Simulation summary

Q: What does rev-vdW-DF2 give for the reaction SiHCl3* → SiCl3* + H* on Si-terminated IrSi(011) (axes b < a < c) precovered with 19.1 Ir per nm² (1.57 nm² cell) (remark: this method missed its lab check on clean surfaces' barriers; it binds differently on the clean surface; further bonds break past the saddle)?
A: The coverage-induced shift of the transition-state energy from its clean-surface value, both relative to the gas phase is 0.03 eV.

Q: What does LAK ΔSCF on r²SCAN geometries give for an In atom (with a share of the trapped electrons; neighbours O at 2.25, 2.27, 2.31, 2.36 and 2.41 Å; nearest metal Zn at 3.03 Å; 1.91 Å from the defect) at an O vacancy (charge 0; the missing O was bonded to 3 In; nearest metals In at 1.9 Å, In at 2.0 Å, In at 2.6 Å, Ga at 2.7 Å and Ga at 3.2 Å) in In-Ga-Zn oxide (amorphous, 2:1:3 metal atomic ratio) (remark: not checked against measurements; a learned potential made the glass)?
A: The ΔBE(In 3d) relative to the In mean in the defect-free film is -0.35 eV.

Task: estimate the RPBE//rev-vdW-DF2 result for the surface reaction CHCHC_ads → CHC_ads + CH_ads on Mo5Si3(110), Si termination (remark: not checked against measurements).
Answer: reaction energy with each species adsorbed separately 0.13 eV

Q: What does PBEsol give for migration of the complex of substitutional Mn and a vacancy on Ru sites along the Σ3 (112) symmetric tilt grain boundary about [1-10] in CsCl-structured RuAl (remark: not checked against measurements; a path might leave an antisite behind)?
A: The migration activation energy E_a,m parallel to [11-1] is 3.01 eV, the minimum migration barrier over directions, relative to the bulk value is -0.06 eV and the migration barrier in the easiest direction minus the bulk's, plus the segregation energy is -0.35 eV.

Q: What does RPBE//r²SCAN+rVV10 give for the reaction Cl(g) + H* → HCl(g) (abstraction by a radical) at a surface C atom at a step's edge on bilayer-stepped 4H-SiC(0001):H surface (lateral cell area of 2.62 nm²) (remark: r2SCAN+rVV10 missed its lab check on barriers; a barrierless path may exist; a higher saddle may lie on the way; other bonds change too)?
A: The activation barrier, largest rise from a minimum to a saddle is 0.76 eV.

Q: What does HSE06 give for the Mg(B)–C(N) complex in hexagonal BN (at the measured lattice, charge +1, spin 1/2, about Cs symmetry, nucleus: B with 2 N at 1.42 to 1.45 Å and 1 C at 1.49 Å, 2.93 Å from the atom with the most spin, mean of 2 alike) (remark: in a test radical the isotropic part was over 25% off the all-electron value)?
A: The ¹¹B isotropic HFCC is 10.7 MHz and the A_dip(¹¹B) (A∥ = A_iso + 2A_dip) is -1.79 MHz.

Task: estimate the r²SCAN+rVV10//rev-vdW-DF2 result for SiH2Cl2 on EtCp-covered Co/Si-terminated CoSi(100) (1.9 EtCp per nm²) (lateral cell area: 1.56 nm²) (remark: the same calculation in rev-vdW-DF2 missed its lab check on clean surfaces; it may split as it lands; the slab's lower magnetic state isn't used).
Answer: E_ad (negative = bound) -1.97 eV

Task: estimate the RPBE//r²SCAN+rVV10 result for the reaction O-H* + O-Al(NMe2)2* → (O)2Al(NMe2)* + HNMe2 (later ligand exchange; following O-H* + Al(NMe2)3 → O-Al(NMe2)2* + HNMe2; the grafted Al is bonded to one O and one OH of the surface) on hydroxylated Al2O3(0001) of the α phase, with 15.3 bridging OH groups per nm² (lateral cell size 1.37 nm²) (remark: r2SCAN+rVV10 missed its lab check on barriers; the path ends above the lowest product, and the step's own rise may be far lower).
Answer: overall barrier E_b (biggest climb from any state to a downstream state, up to and including desorption) 0.29 eV

Task: estimate the r²SCAN result for a Zn atom (neighbours O at 1.99, 1.99, 2.01, 2.02 and 2.32 Å; nearest metal Zn at 3.02 Å; 2.21 Å from the defect) at interstitial H (charge +1; as a hydroxyl; nearest metals Zn at 2.2 Å, Ga at 2.5 Å, Zn at 2.5 Å, Zn at 2.9 Å and Ga at 3.0 Å) in a-Ga-Zn-O (cation ratio Ga:Zn = 1:2) (remark: not checked against measurements; a learned potential made the glass; without the cell's charged background, about 0.2 eV higher per unit of positive charge; with the core hole its sign may differ).
Answer: initial-state ΔBE(Zn 1s) vs. the Zn mean in the defect-free film 0.04 eV and initial-state Zn 1s core-level binding energy shift relative to the same atom in the defect-free structure 0.60 eV

Q: What does HISS give for V_Ga near the interface of SiO2 on polar GaN surfaces (5.9 Å deep into the GaN at interface 1 (Ga-face (0001) GaN vs SiO2), site with 4 N neighbours, Fermi energy at the GaN VBM, α-Ga as the Ga reservoir) (remark: one site in one model; the defect moves or rebonds away from this site; not converged with the cell's size; an unsure charge correction; a hybrid's energy for a metal is a doubtful reference; not checked against measurements)?
A: The defect formation energy in charge state +4 is 4.29 eV and the defect formation energy in charge state +3 is 4.85 eV.

Q: What does ωB97M-V/C-PCM//B3LYP-D4 give for Si–H oxidation in SiH(SiH3)(OH)–H (Si model cluster) by HO2⁻(aq) (3 additional explicit water molecules, 1 M etchant, stepwise oxidation) (remark: this method missed its lab check; probably too high, as this functional overestimates saddles with a long O-O bond)?
A: The free energy of the second transition state (H–O bond forming, Si–H and O–O bonds breaking, hydrogen transfer) with respect to the isolated reactants at 25 °C is 44.2 kJ mol⁻¹.

Q: What does r²SCAN give for Ti on Hf's site next to interstitial H in HfO2 (space group Pca21) (charge -3, C1 symmetry, local vibrational mode: the highest of 3)?
A: The harm. freq. is 1561 cm^-1 and the harmonic frequency with the defect's H replaced by D is 1115 cm^-1.